First-principles data

* Ti₅IrGa₂ (No. 139): HSE DOS within ~0.2 eV of EF 0.448 states/eV per atom
* MgAg₃Zn₃ (No. 176), (101̄0) facet, 13.0 Å thick: r²SCAN DOS within ~0.2 eV of EF 0.285 states/eV per atom
* Pt2Pd (I4/mmm), (110) surface, 9.8 Å film: HSE DOS within ~0.2 eV of EF 0.957 states/eV per atom
* Mn2Ge (I4/mmm), (001) surface, 12.3 Å film: HSE (remark: doubtful) DOS within ~0.2 eV of EF 0.380 states/eV per atom, spin polarization P close to the Fermi level -21.64 %
* Ir2Cu3 (R-3m), (10-11) surface, 4.6 Å film: LDA DOS within ~0.2 eV of EF 1.067 states/eV per atom
* Sc₃Hf₂NbN₆ (No. 12), (010) facet, 4.7 Å thick: HSE DOS within ~0.2 eV of EF 0.449 states/eV per atom
* GaGe2Bi (I-42d), (110) surface, 4.2 Å film: HSEsol DOS within ~0.2 eV of EF 0.219 states/eV per atom
* Au₇Ag₂In₂ (No. 12), (110) facet, 18.6 Å thick: GGA-PBEsol DOS within ~0.2 eV of EF 0.310 states/eV per atom
* WTi₃C₄ (No. 139), (100) facet, 4.3 Å thick: r²SCAN (remark: doubtful) DOS within ~0.2 eV of EF 0.366 states/eV per atom
* WReTe4 (P-1), sheet, 1 layer: HSE06+D3(BJ) DOS within ~0.2 eV of EF 0.224 states/eV per atom
* Co2Pt2Ni5 (C2/m), (001) surface, 10.8 Å film: r²SCAN DOS within ~0.2 eV of EF 0.953 states/eV per atom, spin polarization P close to the Fermi level -69.03 %, largest local magnetic moment (spin contribution) 2.229 Bohr magnetons
* TiTa₂W₂Mo₄ (No. 12): BEEF-vdW DOS within ~0.2 eV of EF 0.563 states/eV per atom